Simulation summary

amorphous In2O3, reaction In-O + NH3 → In-NH2 + H-O of one molecule with one In-O bond, at one 2.16 Å bond picked as typical, with the attacked In bonded to 6 O, and the leaving O to 4 In at angles of 100°, 110° and 127° to the bond, in the product
functional: r²SCAN+rVV10
remark: a learned potential made the glass; other bonds change too
Bader atomic charge Q of the attacked indium centre: 1.88 e
QTAIM charge of the leaving O atom: -1.31 e
Bader charge q of the N from the incoming molecule: -1.36 e
Bader effective charge of the H atom that undergoes transfer: 0.63 e